NaLiBi2Te4 (space group Pmma), 2 + 2 superlattice by r2SCAN (remark: doubtful: differences from other cells or methods may come from unequal k-meshes, smearings or other settings) => average distance from Li to its 6 nearest neighbors 3.183 Å
As$_2$LiNaSe$_4$ (space group Cm), (2+2) SL by PBEsol => average distance from Li to its 6 nearest neighbors 2.776 Å, average distance from Na to its 6 nearest neighbors 2.891 Å